DFT results

Within MACE-MPA-0 (machine-learned potential), orthorhombic Sb2SiO5 [No. 36] is found to have an atomic volume of 14 Å³/atom.

rhombohedral Sn-Cu compound SnCu [No. 166] was studied in LAK, where its DOS near E_F (about ±0.2 eV) equals 0.334 states/eV per atom and its average Fermi velocity equals 12.78 10⁵ m/s.

Within DFT-PBEsol, η-AuSn4 [No. 68] is found to have a DOS near E_F (about ±0.2 eV) of 0.419 states/eV per atom.

Within PET-OMat-S (machine-learned potential), orthorhombic titanium tantalum vanadium silicide (Ti2TaVSi4) [No. 25] is found to have a ΔH_f of -0.4 eV atom⁻¹.